Computed values

rev-vdW-DF2 run on dissociation of adsorbed H2O into adsorbed OH and H on Cl-precovered Mo(321) (7.2 Cl atoms per nm²), 1.11 nm² cell finished: breaking O-H bond distance at the TS = 1.28 Å, absolute value of the transition-state imaginary frequency, frozen slab = 1405 cm⁻¹, net Bader charge of the adsorbate at the transition state = -0.37 e, ΔE_ZPE‡ for the forward reaction = -0.18 eV
rev-vdW-DF2 run on CH3OH* + Br* → CH3O* + HBr* step on the (110) surface of W finished: breaking O-H bond distance at the TS = 2.71 Å, dTS(H-Br), forming bond = 1.50 Å, absolute value of the transition-state imaginary frequency, frozen slab = 26 cm⁻¹, net Bader charge of the adsorbate at the transition state = -0.71 e, ΔE_ZPE‡ for the forward reaction = -0.16 eV